According to r2SCAN meta-GGA, Ga₆CdGeAs₈ [Imm2] has a V/N of 23.5 Å^3/atom.
According to r2SCAN meta-GGA, ReSrO₃ [Cmc2₁] has a computed band-gap energy of 1.22 eV.
At the r2SCAN+U level, Mg₃Cu₂O₅ [C2/m] shows a ΔE_f of -2.12 eV atom⁻¹.
At the r2SCAN meta-GGA level, SrCaGe [Pnma] shows a computed band-gap energy of 0.75 eV.
At the r2SCAN+rVV10 level, TaGa₂Se₅ [P1] shows a largest local moment of 0.39 μ_B, a μ_0M of 0.00 T and a min(E_non-FM) − E_FM of -40 meV per magnetic atom.
According to HSE06 hybrid DFT, Sn₂YbPb₃S₈ [P1] has a computed band-gap energy of 1.31 eV.
According to r2SCAN+rVV10, the (111) Pd₆RhCoY₈Sb₈ surface [F4̄3m] has an E_surf of 1.61 J/m2.
At the r2SCAN meta-GGA level, the (001) surface of Mn2SiO5 [I41/a] shows an E_vac − E_VBM of 7.09 eV.
At the r2SCAN+rVV10 level, Mg5Se3S2 [I4/mmm] shows a ΔE_f of -1.35 eV atom⁻¹.
According to r2SCAN+rVV10, Mo₂Cr₂Te₅ [P1̄] has a mass density of 6.87 g/cm3, a decomposition energy (negative if stable) of 92 meV/atom, an E_coh of 3.83 eV atom⁻¹ and a total density of states (TDOS) at E_F of 0.20 per eV per atom.
At the r2SCAN+rVV10 level, Bi₂Au₂SrCs₂ [I4₁/amd] shows a V/N of 38.8 Å^3/atom.
At the PET-MAD, harmonic, on a structure that the potential relaxed and DFT didn't level, TaSnCu₂Te₅ [P2] shows a MLIP-predicted lowest ω_opt(Γ) (< 0 if imaginary) of 1 cm⁻¹, a highest zone-centre mode wavenumber from an ML force field neglecting LO/TO splitting of 220 cm⁻¹, a lowest phonon frequency at cell-doubling wavevectors from a machine-learning potential (negative if imaginary) of 0 cm⁻¹, a wavenumber of the largest imaginary mode from a machine-learned force field (written as negative, 0 if absent) of 0 cm⁻¹, a phonon ω_max (MLIP) of 222 cm⁻¹ and a first moment of the normalised phonon DOS from a machine-learned potential of 110 cm⁻¹.